Simulation summary

HSE06 hybrid DFT predicts that Li2Cu2TiS4 (I-42m) has a calculated band gap of 2.56 eV. HSE06@PBE gives Cd1 O2 Sn1 (P21/m) a calculated band gap of 1.11 eV.